DFT results

Si(110) surface with each outermost Si atom capped by one H atom, C atom (in CHF2; bonded to H and 2 F, and to Si of the surface) of reacted CF2 (turned into CHF2 (with H from the slab, on Si)), coverage 0.80 per nm² / r2SCAN on r2SCAN+rVV10 geometries (remark: other products may be lower) / atoms-in-molecules (AIM) charge on C in the ground state 0.55 e / QTAIM charge of C in the presence of the core hole, including the hole's charge -0.01 e / Bader electrons gained by the adsorbate upon core-hole creation (overestimates the charge transfer) 0.33
uncovered (0001) face of ruthenium, C atom (in C6H5CoO; bonded to O and Co, and to 3 Ru of the surface) of reacted CoCp(CO)2 (split into C6H5CoO (on Ru) and CO (on Ru)), coverage 0.99 per nm² / r2SCAN on r2SCAN+rVV10 geometries (remark: other products may be lower) / atoms-in-molecules (AIM) charge on C in the ground state 0.47 e / QTAIM charge of C in the presence of the core hole, including the hole's charge -0.23 e / Bader electrons gained by the adsorbate upon core-hole creation (overestimates the charge transfer) 1.07